DFT results

alpha-quartz SiO2 (space group No. 154), V(Si)-V(O) pair, charge -1, spin 1/2, about C1 symmetry, nucleus: O with 1 Si at 1.59 Å, with the most spin | r2SCAN on HSE06 geometries (remark: in a test radical the isotropic part was over 25% off the all-electron value) | isotropic ¹⁷O hyperfine coupling a: -84.8 MHz | axial ¹⁷O hyperfine coupling b (A∥ = a + 2b): -74.0 MHz
monoclinic HfO2 (space group P21/c), Ru on Hf's site, charge +2, spin 1, about C1 symmetry, nucleus: O with 1 Ru at 1.91 Å and 2 Hf at 2.19 Å, 1.91 Å from the atom with the most spin | HSE06 | isotropic ¹⁷O hyperfine coupling a: -8.71 MHz | axial ¹⁷O hyperfine coupling b (A∥ = a + 2b): -14.2 MHz | quadrupole coupling eQVzz/h of ¹⁷O: -6.48 MHz | field-gradient asymmetry η: 0.40 | net spin on the atom (in its Voronoi cell): 0.214 electrons | net s spin on the atom (in its PAW sphere): 0.003 electrons